## HfZr$_2$S$_6$ (space group P$\bar{3}$1m)
rVV10 results
ΔE$_f$: -1.7 eV per atom

## Cu$_2$InAlSe$_4$ (space group I$\bar{4}$)
WC results
ΔE$_f$: -0.5 eV per atom

## YZrPSe (space group R3m)
LDA results
ΔE$_f$: -1.7 eV per atom

## InAlSe$_3$ (space group Cc)
PBEsol results
ΔE$_f$: -0.6 eV per atom

## In$_3$AlSe$_6$ (space group R3)
MACE-MPA-0 (machine-learned potential) results
ΔE$_f$: -0.5 eV per atom

## Tl$_3$H$_2$F (space group I4/mmm)
r2SCAN results
ΔE$_f$: -0.3 eV per atom

## V$_2$Ni$_4$Al$_3$Ga$_3$ (space group I4/mmm)
r2SCAN results
ΔE$_f$: -0.4 eV per atom

## La$_4$CSeS$_2$ (space group P2/m)
MS-PBEl results
ΔE$_f$: -1.6 eV per atom

## RuRh2Pt (space group I-4m2)
r2SCAN+rVV10 results
ΔE$_f$: 0.0 eV per atom

## HfSi2GeO8 (space group Cmm2)
PBEsol results
ΔE$_f$: -2.6 eV per atom

## HgZn$_3$SeTe$_2$S (space group Pm)
LAK results
remark: doubtful: it includes the strain energy of another functional's geometry
ΔE$_f$: -0.6 eV per atom

## ZnGeAs$_2$ (space group R3m)
PET-OMat-S (machine-learned potential) results
ΔE$_f$: -0.1 eV per atom
experiment: ZnGeAs2 (I-42d): formation enthalpy = -73.2 kJ/mol

## Rb$_3$TlCl$_4$ (space group I4/mmm)
rev-vdW-DF2 results
ΔE$_f$: -1.9 eV per atom

## TlPS$_2$TeSe (space group P1)
PBEsol results
ΔE$_f$: -0.1 eV per atom

## SrBePH (space group P3m1)
r2SCAN results
ΔE$_f$: -0.9 eV per atom

## Rb$_2$KInI$_2$Br$_2$ (space group P2/m)
PET-OMat-S (machine-learned potential) results
ΔE$_f$: -1.5 eV per atom